Computed values

Crystal  Symmetry  System  Method  Remark  Result
the gas-phase abstraction Ti(CH3CH(CH3)O)4 + H → Ti(CH3CH(CH3)O)3(CH3C(CH3)O) + H2  -  -  ωB97X-D3(BJ)  -  activation entropy at 298 K and 1 bar relative to the separated reactants on the doublet surface -93.8 J/(mol K); ZPE(TS) − ΣZPE(isolated reactants) for the doublet path -6.7 kJ/mol
BH₂F* → BHF* + H* on Rh(100)  -  -  harmonic transition-state theory on rev-vdW-DF2  this method missed its lab check on barriers; no saddle, as the path falls straight to the products; further bonds break past the saddle  base-10 logarithm of the forward reaction rate constant in s⁻¹ at 200 °C 12.2; base-10 logarithm of the forward reaction rate constant in s⁻¹ at 300 °C 12.2; base-10 logarithm of the forward reaction rate constant in s⁻¹ at 400 °C 12.2; log10 of the reverse rate coefficient in s⁻¹ per surface site at 300 °C, for unit coverages of the reacting species 0.8; log10 of the reactive sticking coefficient at 300 °C -0.8
reactant complex for gas-phase abstraction from Ga(C₂H₅)₃ by atomic bromine to give Ga(CH₃CH)(C₂H₅)₂ and HBr  -  doublet  ωB97M-V//ωB97X-D3(BJ)  not checked against measurements  enthalpy relative to the separated reactants at 298 K -144.0 kJ/mol
SiTi  #62  V_Si–S complex, S next to 7 Ti and 2 Si, including the vacancy's formation, S taken from H2S with release of H2, removed Si referred to the pure element  r2SCAN+rVV10 on rescaled r2SCAN geometries  not checked against measurements  solution energy E_sol excluding zero-point energy 0.36 eV; energy of dissolution (r2SCAN ZPVE included) 0.27 eV
4H-SiC  P63mc  Cd on C's site, 4H polytype, hexagonal (h) C site, neutral, 2 unpaired electrons, 1e20 defects/cm³  r2SCAN + T-matrix and Boltzmann transport  this method missed its lab check; leaves out scattering by the defect's spin or reorientation  mean rate of pure mass-difference scattering of phonons by defects at 2 THz 1.2 ns⁻¹; mean rate of pure mass-difference scattering of phonons by defects at 3 THz 8.9 ns⁻¹; mean rate of pure mass-difference scattering of phonons by defects at 4 THz 61 ns⁻¹; mean rate of pure mass-difference scattering of phonons by defects at 6 THz 340 ns⁻¹; mean rate of pure mass-difference scattering of phonons by defects at 8 THz 82 ns⁻¹; mean rate of pure mass-difference scattering of phonons by defects at 12 THz 75 ns⁻¹
OZn  #186  Cu_i at the ⟨c⟩ screw threading dislocation core, Burgers vector [0001], line along [0001], lowest core structure found, one defect per 10.4 Å of line  r²SCAN  -  shortest interatomic distance to Cu at the core in charge state +1 1.86 Å; Löwdin charge on Cu at the dislocation core in charge state +1 0.71 e; lowest-energy site to core center distance (q = +1) 0.6 Å; excess Voronoi volume of its most stable site in the clean dislocation core, for charge state +1 4.9 %
α-cristobalite SiO₂(101) surface with 4.9 single silanol groups per nm²  -  band of the Hf-C stretch of CH3 bonded to Hf (mixed with the torsion of OH bonded to Si; one mode per cell) at the reacting site after the step O-H* + HfCp2Me2 → O-Hf(C5H5)2Me* + CH4, 1.6 nm² cell  rev-vdW-DF2  not checked against measurements; the product may have lower forms  infrared band strength per cell for out-of-plane polarisation 0.4 km/mol
monoclinic HfO₂  #14  (Ta_Hf + Sr_Hf) complex, charge 0, spin 1/2, about C1 symmetry, nucleus: Hf with 7 O at 1.97 to 2.41 Å, 2.09 Å from the atom with the most spin  DD-PBE0 on HSE06 geometries  -  Voronoi atomic spin population ρ -0.013 electrons
AlCu  #12  (Va_Cu + Hᵢ) complex, vacancy on the 4i Cu site whose nearest neighbor is Al at 2.38 Å, cell with β = 125°  r²SCAN  -  ΔV_rel, 240-site supercell -4.3 Å3; minimum interatomic distance between the defect atom and Al 1.88 Å; separation between the H defect and the vacancy center 1.52 Å; net atomic charge of the H defect atom from Bader analysis -1.02 e
bare m-ZrO₂(1̄11) surface  -  surface Zr atom (bonded to 6 O and H; 1.4 Å below the adsorbate-free surface's top heavy atom; one of 3 alike) beside intact adsorbed Si2H6, coverage 0.75 per nm²  r2SCAN ΔSCF on r2SCAN+rVV10 geometries  its lab check passed, but had no case like this; at best metastable, as a reacted form is lower; less sure for a transition metal in a compound  initial-state contribution to the Zr 3d5/2 core-level shift relative to the substrate peak -0.01 eV
theta-Al₂O₃  -  (Va_O + F_O) complex, charge 0, spin 1/2, on the O site with 3 Al at a mean 1.83 Å and the O site with 3 Al at a mean 1.79 Å, about C1 symmetry, nucleus: O with 3 Al at 1.75 to 1.89 Å, 3.09 Å from the atom with the most spin  r2SCAN on HSE06 geometries  in a test radical the isotropic part was over 25% off the all-electron value  isotropic part of the ¹⁷O hyperfine tensor -39.4 MHz; electron–nuclear dipolar coupling constant T for ¹⁷O (A∥ = A_iso + 2T) -4.80 MHz
solid Ga(C7H14NOS)3 (C7H14NOS has SMILES CC(C)N(C(=O)[S-])C(C)C)  -  molecular crystal, space group P-1, 2 formula units per primitive cell, hypothetical packing copied from the In analogue  r2SCAN+rVV10//rev-vdW-DF2  the same calculation in rev-vdW-DF2 missed its lab check on differences between like compounds; melting and decomposition are ignored; the molecule's bonding changes as it leaves the crystal  common logarithm of the equilibrium vapor pressure in Pa at 25 °C -9.7; common logarithm of the equilibrium vapor pressure in Pa at 175 °C 0.3; common logarithm of the equilibrium vapor pressure in Pa at 225 °C 2.3; common logarithm of the equilibrium vapor pressure in Pa at 275 °C 4.0; T_sub at a vapor pressure of 1 Torr 492 K
isolated slab with 5 metal-atom layers built from bulk P21/c Hf₀.₅Zr₀.₅O₂ in the (1̄11) orientation  -  Hf and Zr in alternate planes, with 4 × (O replaced by NH) on each face per 44 Å² cell  r2SCAN+rVV10  not checked against measurements  mean d(M–O_4c) at the surface 2.18 Å; mean Bader charge q_B of μ_4-O at the surface -1.36 e
CH₃C(CH₃)O/Pt(111)  -  -  r2SCAN+rVV10//rev-vdW-DF2  the same calculation in rev-vdW-DF2 missed its lab check  adsorption energy E_ads (negative = bound) -0.88 eV; formation energy w.r.t. CH₄(g) + H₂O(g) + H₂(g) 2.35 eV
orthorhombic (oIII, Pca2_1) Hf₀.₅Zr₀.₅O₂ with 3.12% of its oxygen sites left vacant without charge compensation  -  (111) film at +2% biaxial strain, one quasi-random Hf16Zr16O62 cell, uniform polarization reversal with oxygen crossing the cation planes, through Pbcm  GGA-PBEsol  not checked against measurements  polarization reversal barrier 150.2 meV per formula unit; ΔE between final and initial polarization states, E_final − E_initial, with dopants kept on their original sites -2.3 meV per formula unit; ½ΔP on switching, c-axis component 68.4 μC/cm2
AsGa  -  (Liᵢ + Ga_As) complex, charge -1, C3v symmetry, local vibrational mode: the highest of 3, mainly a stretch of Ga-Li  r²SCAN  -  KE(defect Li)/KE(mode) 0.85; squared amplitude of the normalized mass-weighted eigenvector on a Ga atom 2.43 Å from the defect Li 0.10; vibration angle of the defect's Li atom from a ⟨111⟩ direction 2 degrees